Computed values

| Formula | Case | Functional | Remark | Change in the surface-normal dipole moment per cell on adsorption, positive if its positive end is on the vacuum side [e Å] | Zero-point correction to the adsorption energy, ΔE<sub>ZPE</sub> [eV] | Adsorption entropy from harmonic vibrational frequencies at 250 °C and 1 bar [J/(mol K)] |
|---|---|---|---|---|---|---|
| amorphous Ta2O5 with 4.7 OH per nm² | MoF6 adsorbed, 1.27 nm² cell | r²SCAN+rVV10 | includes a surface proton's move; one patch of a glass that a learned potential made; the slab has a lower form | -1.34 | 0.07 | -191 |